## sanmartinite (WZnO4)
HSEsol results
computed least direct gap: 4.52 eV
computed band gap with spin-orbit coupling: 4.47 eV
density: 8.08 g/cm³
energy above competing phases: -46 meV/atom
experimental value: density 7.872 g/cm³ (sanmartinite (wolframite type), 298 K, X-ray density, X-ray diffraction)

## anosovite-type Ta3N5
r2SCANh results
computed least direct gap: 2.46 eV
computed band gap with spin-orbit coupling: 2.24 eV
density: 10.00 g/cm³
energy above competing phases: -122 meV/atom
experimental value: density 9.85 g/cm³

## trigonal AgLiI2 [P3m1]
HSE06 results
computed least direct gap: 3.34 eV
computed band gap with spin-orbit coupling: 3.07 eV

## cubic Mg6SiO8 [Fm-3m]
HSE06 results
computed least direct gap: 6.86 eV